According to transition-state theory with Eckart tunneling on PBE0-D3(BJ)//ωB97X-D3(BJ), the gas-phase oxidative addition Rh(C2H4)Cp + H2O → RhH(C2H4)Cp(OH) (remark: the same calculation in ωB97M-V missed its lab check on rates; may be far slower at low pressure) has a log10 of the rate constant in cm³ molecule⁻¹ s⁻¹ (100 °C, high-pressure limit) of -18.2, a log10 of the rate constant in cm³ molecule⁻¹ s⁻¹ (200 °C, high-pressure limit) of -17.3, a log10 of the rate constant in cm³ molecule⁻¹ s⁻¹ (300 °C, high-pressure limit) of -16.6 and a log10 of the rate constant in cm³ molecule⁻¹ s⁻¹ (400 °C, high-pressure limit) of -16.1.

At the transition-state theory with Eckart tunneling on PBE0-D3(BJ)//ωB97X-D3(BJ) level, the gas-phase protolysis SiH3N(CH3)2 + N2H4 → SiH2(N(CH3)2)(NHNH2) + H2 (remark: the same calculation in ωB97M-V missed its lab check on rates) shows a log10 of the rate constant in cm³ molecule⁻¹ s⁻¹ (100 °C, high-pressure limit) of -31.0, a log10 of the rate constant in cm³ molecule⁻¹ s⁻¹ (200 °C, high-pressure limit) of -27.7, a log10 of the rate constant in cm³ molecule⁻¹ s⁻¹ (300 °C, high-pressure limit) of -25.5 and a log10 of the rate constant in cm³ molecule⁻¹ s⁻¹ (400 °C, high-pressure limit) of -23.8.